Computed values

We ran DFT-PBEsol on PtGe<sub>3</sub>S<sub>4</sub> in Pmmm and found that its calculated bandgap is 0.00 eV.
When TaHf2C2 in R-3m is calculated with DFT (LDA), the calculated bandgap is 0.00 eV.
When AlGaTe2 in Cm is calculated with r2SCAN+D3(BJ), the calculated bandgap is 0.96 eV.
When C<sub>2</sub>H<sub>12</sub>B<sub>2</sub>N<sub>2</sub> in P2<sub>1</sub>/c is calculated with evGW0@r2SCAN, the calculated bandgap is 9.40 eV.